Simulation summary

| compound | theory | C-H distance in the transition state (breaking bond) [Å] | magnitude of the transition state's imaginary frequency (rigid slab) [cm-1] | net Bader charge on the adsorbate in the transition state [e] | zero-point correction to the forward barrier [eV] |
|---|---|---|---|---|---|
| loss of one H atom from adsorbed CH$_{3}$C(C)CH$_{3}$ to the Ru(10$\bar{1}$1) surface, leaving CH$_{3}$C(C)CH$_{2}$* and H* | rev-vdW-DF2 | 1.46 | 815 | -0.57 | -0.12 |